LAK on r2SCAN geometries run on amorphous InGaZnO4 of low density (5.24 g/cm³), O atom (bonded to 1 In and 2 Ga; 2.79 Å from the defect) at an O vacancy holding two H (charge +2; as one H on metal and a hydroxyl; the missing O was bonded to 2 In and 1 Ga; nearest metals Ga at 1.8 Å, In at 2.3 Å, In at 2.4 Å, Ga at 3.2 Å and In at 3.4 Å) (remark: such values missed their lab check; a learned potential made the glass) finished: quadrupole coupling C_Q of ¹⁷O = 4.70 MHz